DFT results

- AgInSn (P3m1), (11-20)-oriented surface, slab thickness = 6.7 Å: DFT-PBEsol specific surface energy 0.49 J/m²
- AuCu3-type YIn3 (Pm-3m), (111) surface, 7.9 Å film: PET-OMAD-S (machine-learned potential) specific surface energy 0.80 J/m²
- ordered In0.6Ga0.4P0.6As0.4 (R3m), (11-20)-oriented surface, slab thickness = 4.1 Å: DFT (LDA) (remark: doubtful: it includes the strain energy of another functional's geometry) specific surface energy 0.61 J/m²
- costibite CoSbS (Pmn2_1), (100)-oriented surface, slab thickness = 3.6 Å: DFT-r2SCAN (remark: doubtful: it includes the strain energy of another functional's geometry) specific surface energy 0.83 J/m²
- TaW2Mo2 (C2/m), (100) surface, 6.5 Å film: DFT (LDA) (remark: doubtful: it includes the strain energy of another functional's geometry) specific surface energy 4.10 J/m²
- Fe2CoNi (P4/mmm), (110)-oriented surface, slab thickness = 8.1 Å: DFT-r2SCAN (remark: doubtful: it includes the strain energy of another functional's geometry) specific surface energy 2.04 J/m²
- Mg3SSe2 (P3m1), (11-20) surface, 8.3 Å film: PET-OMAD-S (machine-learned potential) specific surface energy 0.50 J/m²
- Ta2GaC MAX phase, (11-20)-oriented surface, slab thickness = 4.6 Å: DFT-PBEsol specific surface energy 2.82 J/m²
- hexagonal Na3Bi (P6_3/mmc), (0001)-oriented surface, slab thickness = 9.6 Å: DFT-PBEsol specific surface energy 0.27 J/m²
- La2YScO6 (Cm), (010)-oriented surface, slab thickness = 5.6 Å: optB88-vdW (remark: doubtful: it includes the strain energy of another functional's geometry) specific surface energy 1.33 J/m²
- Pd, (110)-oriented surface, slab thickness = 9.6 Å: DFT (LDA) specific surface energy 2.32 J/m² [experimental value: Pd (fcc, Fm-3m): mean surface energy = 2.1 J/m²]
- ordered Nb0.5Ta0.5C (P4/mmm), (110)-oriented surface, slab thickness = 6.7 Å: DFT-PBEsol specific surface energy 1.78 J/m²
- Au (Im-3m), (110) surface, 11.7 Å film: PW91 specific surface energy 1.09 J/m² [experimental value: Au (Fm-3m): mean surface energy = 1.41 J/m² (at melting point, in vacuum, zero creep)]
- AlN (F-43m), (110)-oriented surface, slab thickness = 9.3 Å: RPBE specific surface energy 2.27 J/m²
- Nb2C (P-3m1), (11-20)-oriented surface, slab thickness = 7.8 Å: DFT-PBEsol (remark: doubtful: it includes the strain energy of another functional's geometry) specific surface energy 3.22 J/m²
- Ni2PI (Pmn2_1), (100)-oriented surface, slab thickness = 3.5 Å: DFT-PBE specific surface energy 0.16 J/m²
- MgLaHg2 (Fm-3m), (110) surface, 5.3 Å film: PET-MAD-S 1.6 (machine-learned potential) specific surface energy 0.78 J/m²
- Ru2Pt2NiAl5 (P4mm), (110)-oriented surface, slab thickness = 8.7 Å: DFT-r2SCAN (remark: doubtful: it includes the strain energy of another functional's geometry) specific surface energy 1.72 J/m²
- galena (PbS) (Fm-3m), (110) surface, 6.3 Å film: r2SCAN+rVV10 specific surface energy 0.79 J/m²
- GaAlSbBi (R3m), (11-20)-oriented surface, slab thickness = 6.7 Å: MACE-MPA-0 (machine-learned potential) specific surface energy 0.38 J/m²
- RuCoGa2 (P4/mmm), (110) surface, 6.2 Å film: DFT-PBEsol specific surface energy 1.87 J/m²
- InN, (10-10)-oriented surface, slab thickness = 15.3 Å: DFT-r2SCAN specific surface energy 1.45 J/m²
- CuSi2P3 (P3m1), (11-20)-oriented surface, slab thickness = 3.8 Å: PET-OMat-S (machine-learned potential) specific surface energy 0.44 J/m²
- bcc In, (001)-oriented surface, slab thickness = 17.1 Å: DFT-PBE specific surface energy 0.37 J/m² [experimental value: In (I4/mmm): mean surface energy = 0.6 J/m²]